{"compound": "MgSc2Al9", "space_group": "P4/mmm", "method": "DFT-HSE06", "electronic density of states near the Fermi level (within about 0.4 eV) [states/eV per atom]": 0.317}
{"compound": "CoRu₂Sc₃", "space_group": "Cmmm, orthorhombic", "system": "(010) facet, 6.6 Å film", "method": "DFT-r2SCAN", "nearest-neighbor distance averaged over all atoms [Å]": 2.697, "film thickness t from the outermost nuclear positions [Å]": 4.440, "minimum interatomic distance [Å]": 2.666}
{"compound": "PtSe₆SnTi", "space_group": "P312, trigonal", "method": "rev-vdW-DF2", "electronic density of states near the Fermi level (within about 0.4 eV) [states/eV per atom]": 0.413, "highest phonon frequency at q = 0 for the cell used in the calculation [cm⁻¹]": 220.7}
{"compound": "AuCoO₂", "space_group": "R-3m, rhombohedral", "system": "(11-20) facet, 10.0 Å film", "method": "MACE-MPA-0 (machine-learned potential)", "surface energy γ [J/m2]": 0.77}
{"compound": "KS", "space_group": "P-62m", "system": "P substituting for S (site 1 of 2), 1 in 18", "method": "DFT-r2SCAN", "energy of substitution [eV]": 1.96}
{"compound": "CdZr", "space_group": "P4/nmm, tetragonal", "system": "(101) facet, 8.7 Å film", "method": "r2SCAN+SOC", "electronic density of states near the Fermi level (within about 0.2 eV) [states/eV per atom]": 0.943}
{"compound": "CoLaP₂Pd", "space_group": "P4/nmm, tetragonal", "system": "(110) facet, 8.2 Å film", "method": "DFT-r2SCAN", "nearest-neighbor distance averaged over all atoms [Å]": 2.432, "film thickness t from the outermost nuclear positions [Å]": 6.465, "minimum interatomic distance [Å]": 2.190}
{"compound": "HfTiAu10Zn8", "space_group": "I4/mmm", "method": "DFT-r2SCAN", "remark": "doubtful: two programs disagree under PBEsol", "maximum local spin moment [μB]": 1.000}